Computed values

transition-state theory on r2SCAN+rVV10 gives the reaction Ru(PhEt)(Et-chd) → Ru(PhEt)* + Et-chd (Ru(PhEt)(Et-chd) = (1-ethyl-1,4-cyclohexadiene)(ethylbenzene)ruthenium) on bare amorphous HfO₂ surface (1.19 nm² cell, gas at 10 Pa) (remark: one patch of a glass that a learned potential made) an Arrhenius desorption energy E_des of the gaseous product, T = 250 °C of 0.83 eV, a log10 of the product desorption prefactor in s⁻¹ (250 °C) of 16.8 and a common logarithm of k_des in s⁻¹ for the volatile product at 250 °C of 8.8.